Calculated properties

compound & case & method & remark & result \\
\hline
amorphous Al2O3 with 7.2 OH per nm² & reaction O-[C4H12NSi]* + MoO2Br2 → O-MoOBr2(O[C4H12NSi])* at a full inhibitor layer of bis(dimethylamino)dimethylsilane (bound by SiMe2(NMe2)2 + H* → SiC4H12N* + C2H7N; 1.8 per nm²), less one molecule per cell,, 1.11 nm² cell, gas at 10 Pa & transition-state theory on HSE06-D3(BJ)//r2SCAN+rVV10 & not checked against measurements; an unconfirmed saddle; one patch of a glass that a learned potential made; other bonds change too; the product can fall back, so it assumes a further step that takes 1 s; the slab has a lower form; with estimated vibrations & log10 of the net turnover frequency in s⁻¹ at 250 °C, neglecting competing reactions -5.0; log10 of the net turnover frequency in s⁻¹ at 400 °C, neglecting competing reactions -5.4; log10 of the net turnover frequency in s⁻¹ at 550 °C, neglecting competing reactions -7.0 \\
clean TiN(100) & reaction MoCl5 → MoCl4* + Cl* at a full inhibitor layer of methanethiol (bound by MeSH → CH3S* + ½ H2; 6.2 per nm²), in-plane cell area 1.78 nm², pressure of the gas 10 Pa & transition-state theory on optB88-vdW//r2SCAN+rVV10 & not checked against measurements; from a constrained structure, not a true saddle; its electronic state is in doubt; other bonds change too; the adsorbed precursor is ionized, so this holds only at about one per cell; the product can fall back, so it assumes a further step that takes 1 s; the rate leaves out the wait in a deeper state, so may be far too fast; the top may be a constrained point on the way into the layer; with estimated vibrations & log10 of the net turnover frequency in s⁻¹ at 250 °C, neglecting competing reactions 4.1; log10 of the net turnover frequency in s⁻¹ at 400 °C, neglecting competing reactions 1.2; log10 of the net turnover frequency in s⁻¹ at 550 °C, neglecting competing reactions -1.7 \\
methylated amorphous SiO2 with 2.8 Si-CH3/nm² and 1.4 OH/nm² (model of SiOCH) & reaction O-H* + RuCp2 → O-Ru(C5H5)* + CpH (RuCp2 = bis(cyclopentadienyl)ruthenium) at a full inhibitor layer of acetic acid (bound by AcOH + OH* → C2H3O2* + H2O; 0.7 per nm²), in-plane cell area 1.45 nm², pressure of the gas 10 Pa & transition-state theory on HSE06-D3(BJ)//r2SCAN+rVV10 & not checked against measurements; one patch of a glass that a learned potential made; the slab may have a lower form; with estimated vibrations & log10 of the net turnover frequency in s⁻¹ at 150 °C, neglecting competing reactions -25.9; log10 of the net turnover frequency in s⁻¹ at 250 °C, neglecting competing reactions -20.3; log10 of the net turnover frequency in s⁻¹ at 350 °C, neglecting competing reactions -16.9 \\
a-Ta2O5 (4.7 OH/nm²) & reaction [C5H7O2]* + Hf(NMe2)4 → NMe2* + [C5H7O2]Hf(NMe2)3* (Hf(NMe2)4 = tetrakis(dimethylamido)hafnium) at a full inhibitor layer of acetylacetone (enol) (bound by Hacac + OH* → C5H7O2* + H2O; 3.1 per nm²), less one molecule per cell,, in-plane cell area 1.27 nm², pressure of the gas 10 Pa & transition-state theory on ωB97M-V//r2SCAN+rVV10 & not checked against measurements; from a constrained structure, not a true saddle; one patch of a glass that a learned potential made; other bonds change too; the product can fall back, so it assumes a further step that takes 1 s; the slab has a lower form; with estimated vibrations & log10 of the net turnover frequency in s⁻¹ at 150 °C, neglecting competing reactions 3.8; log10 of the net turnover frequency in s⁻¹ at 250 °C, neglecting competing reactions 0.2; log10 of the net turnover frequency in s⁻¹ at 350 °C, neglecting competing reactions -3.0 \\
Ru(0001) (clean surface) & reaction CoCp(CO)2 → CoCp(CO)2* (between the inhibitors; CoCp(CO)2 = dicarbonyl(cyclopentadienyl)cobalt) at a full inhibitor layer of bis(dimethylamino)dimethylsilane (bound by SiMe2(NMe2)2 → SiC6H17N2* + ½ H2; 1.9 per nm²), in-plane cell area 1.57 nm², pressure of the gas 10 Pa & transition-state theory on rev-vdW-DF2//r2SCAN+rVV10 & not checked against measurements; from a constrained structure, not a true saddle; the inhibitors move aside, over an unknown barrier; the top may be a constrained point on the way into the layer; with estimated vibrations & log10 of the net turnover frequency in s⁻¹ at 150 °C, neglecting competing reactions -1.6; log10 of the net turnover frequency in s⁻¹ at 250 °C, neglecting competing reactions -1.5; log10 of the net turnover frequency in s⁻¹ at 350 °C, neglecting competing reactions -2.6 \\
Cu2O(100) with 5.6 bridging OH per nm² (a model of copper's native oxide) & reaction Ru(acac)2(CO)2 → Ru(acac)(CO)2* + acac* (Ru(acac)2(CO)2 = bis(acetylacetonato)dicarbonylruthenium), 1.43 nm² cell, gas at 10 Pa & transition-state theory on optB88-vdW//r2SCAN+rVV10 & r2SCAN+rVV10 missed its lab check on sticking probabilities; a lower path may exist; the product can fall back, so it assumes a further step that takes 1 s; with estimated vibrations & log10 of the net turnover frequency in s⁻¹ at 150 °C, neglecting competing reactions -13.2; log10 of the net turnover frequency in s⁻¹ at 250 °C, neglecting competing reactions -13.9; log10 of the net turnover frequency in s⁻¹ at 350 °C, neglecting competing reactions -14.3; log10 of the net turnover frequency in s⁻¹ at 450 °C, neglecting competing reactions -14.6 \\
Cu(111) (clean surface) & reaction C2H5S* → C2H4 + SH* at a full inhibitor layer of ethanethiol (bound by EtSH → C2H5S* + ½ H2; 6.1 per nm²), lateral cell area: 1.48 nm² & transition-state theory on optB88-vdW//r2SCAN+rVV10 & r2SCAN+rVV10 missed its lab check on layers' densities and losses; with estimated vibrations & log10 of the net turnover frequency in s⁻¹ at 150 °C, neglecting competing reactions -5.0; log10 of the net turnover frequency in s⁻¹ at 250 °C, neglecting competing reactions -1.5; log10 of the net turnover frequency in s⁻¹ at 350 °C, neglecting competing reactions 0.8; log10 of the net turnover frequency in s⁻¹ at 450 °C, neglecting competing reactions 2.6 \\
bare C54-TiSi2(001) & reaction MoO2Cl2 → MoO2Cl* + Cl* at a full inhibitor layer of aniline (bound by aniline → C6H6N* + H*; 4.5 per nm²), 1.57 nm² cell, gas at 10 Pa & transition-state theory on optB88-vdW//r2SCAN+rVV10 & not checked against measurements; from a constrained structure, not a true saddle; other bonds change too; the product can fall back, so it assumes a further step that takes 1 s; the slab has a lower form; the top may be a constrained point on the way into the layer; with estimated vibrations & log10 of the net turnover frequency in s⁻¹ at 250 °C, neglecting competing reactions -7.2; log10 of the net turnover frequency in s⁻¹ at 400 °C, neglecting competing reactions -8.7; log10 of the net turnover frequency in s⁻¹ at 550 °C, neglecting competing reactions -9.7 \\
hydroxylated monoclinic ZrO2(-111), with 4.5 bridging OH per nm² & reaction O-H* + Ru(EtCp)2 → O-Ru(EtCp)* + EtCpH (Ru(EtCp)2 = bis(ethylcyclopentadienyl)ruthenium), 1.33 nm² cell, gas at 10 Pa & transition-state theory on rev-vdW-DF2//r2SCAN+rVV10 & this method missed its lab check on sticking probabilities; an upper limit & log10 of the net turnover frequency in s⁻¹ at 150 °C, neglecting competing reactions -12.7; log10 of the net turnover frequency in s⁻¹ at 250 °C, neglecting competing reactions -10.6; log10 of the net turnover frequency in s⁻¹ at 350 °C, neglecting competing reactions -9.2; log10 of the net turnover frequency in s⁻¹ at 450 °C, neglecting competing reactions -8.2 \\
a-HfO2 (6.7 OH/nm²) & reaction O-H* + RuO4 → O-RuO3(OH)*, in-plane cell area 1.19 nm², pressure of the gas 10 Pa & transition-state theory on rev-vdW-DF2//r2SCAN+rVV10 & this method missed its lab check on sticking probabilities; a structure isn't fully relaxed; one patch of a glass that a learned potential made; the product can fall back, so it assumes a further step that takes 1 s & log10 of the net turnover frequency in s⁻¹ at 150 °C, neglecting competing reactions -17.4; log10 of the net turnover frequency in s⁻¹ at 250 °C, neglecting competing reactions -16.7; log10 of the net turnover frequency in s⁻¹ at 350 °C, neglecting competing reactions -16.3; log10 of the net turnover frequency in s⁻¹ at 450 °C, neglecting competing reactions -15.9 \\
amorphous Si3N4 with 4.3 NH2 and 4.3 NH per nm², carrying the product of Ru(tmm)(CO)3 → Ru(tmm)(CO)2* + CO & reaction Ru(tmm)(CO)2* + H2 → RuH(CO)2(tmm·H)* (and then RuC6H8O2 leaves to the gas), in-plane cell area 1.16 nm², pressure of the gas 10 Pa & transition-state theory on r2SCAN+rVV10 & not checked against measurements; an upper limit; its edge-sharing tetrahedra may be unusually reactive; one patch of a glass that a learned potential made; the slab has a lower form & log10 of the net turnover frequency in s⁻¹ at 150 °C, neglecting competing reactions -7.6; log10 of the net turnover frequency in s⁻¹ at 250 °C, neglecting competing reactions -5.5; log10 of the net turnover frequency in s⁻¹ at 350 °C, neglecting competing reactions -3.9; log10 of the net turnover frequency in s⁻¹ at 450 °C, neglecting competing reactions -2.8 \\
H-covered Si0.5Ge0.5(100)-(2×1) in which both atoms of every dimer carry one H each & reaction Ge-H* + SiHCl3 → Ge-SiHCl2* + HCl, in-plane cell area 1.22 nm², pressure of the gas 10 Pa & transition-state theory on ωB97M-V//r2SCAN+rVV10 & r2SCAN+rVV10 missed its lab check on sticking probabilities; an upper limit; one random arrangement of the alloy; other bonds change too; with estimated vibrations & log10 of the net turnover frequency in s⁻¹ at 150 °C, neglecting competing reactions -18.4; log10 of the net turnover frequency in s⁻¹ at 250 °C, neglecting competing reactions -14.8; log10 of the net turnover frequency in s⁻¹ at 350 °C, neglecting competing reactions -12.3; log10 of the net turnover frequency in s⁻¹ at 450 °C, neglecting competing reactions -10.5 \\
bare Rh(111) & reaction aniline → C6H6N* + H* (by C-H scission), 0.99 nm² cell, gas at 10 Pa & transition-state theory on rev-vdW-DF2//r2SCAN+rVV10 & this method missed its lab check on sticking probabilities; assumes that the H is carried off; its electronic state is in doubt; r2SCAN+rVV10's magnetism here may be an artefact; with estimated vibrations & log10 of the net turnover frequency in s⁻¹ at 150 °C, neglecting competing reactions 1.1; log10 of the net turnover frequency in s⁻¹ at 250 °C, neglecting competing reactions 3.4; log10 of the net turnover frequency in s⁻¹ at 350 °C, neglecting competing reactions 4.3; log10 of the net turnover frequency in s⁻¹ at 450 °C, neglecting competing reactions 4.3 \\
a-TiO2 (4.1 OH/nm²) & reaction [C4H9S]* + MoO2Cl2 → Cl* + [C4H9S]MoO2Cl at a full inhibitor layer of butanethiol (bound by BuSH + OH* → C4H9S* + H2O; 2.7 per nm²), less one molecule per cell,, in-plane cell area 1.46 nm², pressure of the gas 10 Pa & transition-state theory on r2SCAN+rVV10 & not checked against measurements; no saddle was found; one patch of a glass that a learned potential made; the adsorbed product is only the whole precursor, with a bridging ligand; the products lie above the transition state; with estimated vibrations & log10 of the net turnover frequency in s⁻¹ at 250 °C, neglecting competing reactions 4.2; log10 of the net turnover frequency in s⁻¹ at 400 °C, neglecting competing reactions 4.2; log10 of the net turnover frequency in s⁻¹ at 550 °C, neglecting competing reactions 4.1 \\
W(110) (clean surface) & reaction [C5H14NSi]* + HfI4 → I* + [C5H14NSi]HfI3* at a full inhibitor layer of (dimethylamino)trimethylsilane (bound by SiMe3(NMe2) → SiC5H14N* + ½ H2; 2.0 per nm²), in-plane cell area 1.48 nm², pressure of the gas 10 Pa & transition-state theory on optB88-vdW//r2SCAN+rVV10 & not checked against measurements; the product can fall back, so it assumes a further step that takes 1 s; the top may be a constrained point on the way into the layer; with estimated vibrations & log10 of the net turnover frequency in s⁻¹ at 150 °C, neglecting competing reactions -10.6; log10 of the net turnover frequency in s⁻¹ at 250 °C, neglecting competing reactions -10.9; log10 of the net turnover frequency in s⁻¹ at 350 °C, neglecting competing reactions -11.4 \\
Mo(110) (clean surface) & reaction MoOCl4 → MoOCl3* + Cl* at a full inhibitor layer of bis(dimethylamino)dimethylsilane (bound by SiMe2(NMe2)2 → SiC6H17N2* + ½ H2; 2.0 per nm²), less one molecule per cell,, in-plane cell area 1.54 nm², pressure of the gas 10 Pa & transition-state theory on r2SCAN+rVV10 & not checked against measurements; other bonds change too; with estimated vibrations & log10 of the net turnover frequency in s⁻¹ at 250 °C, neglecting competing reactions 4.2; log10 of the net turnover frequency in s⁻¹ at 400 °C, neglecting competing reactions 4.1; log10 of the net turnover frequency in s⁻¹ at 550 °C, neglecting competing reactions 4.1 \\